Simulation summary

Crystal & System & Functional & Remark & Result \\
\hline
substitutional O atom in the top layer of W(100) & structural relaxation displaces oxygen from the site & rev-vdW-DF2 & metastable, as the impurity lies lower away from the site & z(O) − z(top atoms of clean surface) 0.00 Å; off-center displacement of O 1.68 Å; minimum O–W interatomic distance 2.01 Å; net Bader charge of O -1.08 e; Δr$_{max}$ (host atoms) 0.41 Å \\
subsurface interstitial O under the Nb(110) surface & 1.6 O atoms/nm², most stable site up to 2.15 Å deep & rev-vdW-DF2 & - & z(O) − z(top atoms of clean surface) -0.93 Å; minimum O–Nb interatomic distance 2.04 Å; net Bader charge of O -1.33 e \\
TS geometry for migration of atomic oxygen into the NiSi$_2$(111) surface terminated by Si & O coverage 2.0 atoms/nm², between the most stable surface site and the most stable subsurface site up to 2.58 Å deep & rev-vdW-DF2 & - & z(O) − z(top atoms of clean surface) -1.49 Å; minimum O–Si interatomic distance 1.71 Å; minimum O–Ni interatomic distance 2.01 Å; net Bader charge of O -1.60 e \\
subsurface interstitial O under the Al-terminated γ-TiAl(110) surface & indices of the four-atom cell, the most weakly bound atom of an adsorbed layer of 4.4 O atoms/nm² (3 per cell), with the others left on the surface, most stable site 2.15 to 5 Å deep & rev-vdW-DF2 & - & z(O) − z(top atoms of clean surface) -2.69 Å; minimum O–Al interatomic distance 1.83 Å; minimum O–Ti interatomic distance 2.07 Å; distance between O and its nearest O neighbour in the adsorbed layer 2.83 Å; net Bader charge of O -1.58 e \\